Simulation summary

Within r2SCAN meta-GGA, LiTlHgTe2 (space group C2/m) is found to have a V/N of 31.6 Å³ per atom.

Within r2SCAN+D4, CdHg3Te4 (space group I-42m) (remark: doubtful: it includes the strain energy of another functional's geometry) is found to have a formation energy of -0.26 eV per atom.

Within GAM, a (010)-oriented surface of Zn5S2SeTe2 (space group Cm) (4.0 Å film) is found to have a theoretical band gap of 2.64 eV.

A neutral vacancy on the As sublattice (site 1 of 2) in ordered NbAs0.25P0.75 (space group Pmm2) (32-atom cell, from the pure elements) was studied in PET-MAD-S 1.6+D3(BJ) (machine-learned potential), where its defect formation enthalpy ΔH_f equals 3.73 eV.

Ag at the In position in Zr3Pd2In (space group P4/mmm) (1 in 4) was studied in GGA-PBEsol, where its DOS within ~0.4 eV of E_F equals 0.958 states/eV per atom.

A (010)-oriented surface of ScHfAu4 (space group C2/m) (3.5 Å film) was studied in HSE12s, where its DOS within ~0.2 eV of E_F equals 0.593 states/eV per atom.

Within HSE06 hybrid DFT, La2Pd2ZnSn (space group Pmc21) is found to have a V/N of 23.2 Å³ per atom.

Ag2Ga2SeTe3 (space group C2) was studied in PBEsol+D3(BJ) (remark: doubtful: it includes the strain energy of another functional's geometry), where its formation energy equals -0.17 eV per atom.

A neutral vacancy on the Au sublattice (site 4 of 4) in Au4Ga3Sn3 (space group P3m1) (40-atom cell, from the pure elements) was studied in HSE06 hybrid DFT (remark: doubtful: it includes the strain energy of another functional's geometry), where its defect formation enthalpy ΔH_f equals 0.74 eV.

Within HSE06 hybrid DFT, a neutral vacancy on the S sublattice (site 1 of 6) in Cd2Zn5S6Se (space group R3m) (42-atom cell) is found to have a theoretical max. energy gap near E_F of 1.736 eV and a theoretical energy gap between occupied and unoccupied states of 1.736 eV.

Within r2SCAN meta-GGA, Ta substituting for Sc (14-fold site) in Sc4PtPd2Zn (space group R-3m) (1 in 16) is found to have a DOS within ~0.4 eV of E_F of 0.681 states/eV per atom.

Within HSE06 hybrid DFT, a (100)-oriented surface of SrAuCuGe2 (space group I-4m2) (10.9 Å film) (remark: doubtful) is found to have a DOS within ~0.2 eV of E_F of 0.392 states/eV per atom.

A (11-20)-oriented surface of CsSnSb (space group P63mc) (6.7 Å film) was studied in WC (remark: doubtful: it includes the strain energy of another functional's geometry), where its specific surface energy equals 0.32 J/m2.

Within MEAM (force field), CrNi5 (space group P4/mmm) (remark: without LO-TO splitting) is found to have a highest optical phonon frequency at Γ of 309 cm⁻¹.

A (0001)-oriented surface of ScPd2In2 (space group P-3m1) (5.5 Å film) was studied in MS-PBEl (remark: doubtful), where its DOS within ~0.2 eV of E_F equals 0.515 states/eV per atom.

Within DFT-LDA, a (110)-oriented surface of CaTi2WO8 (space group C2/m) (14.1 Å film) (remark: doubtful: it includes the strain energy of another functional's geometry) is found to have a specific surface energy of 1.10 J/m2.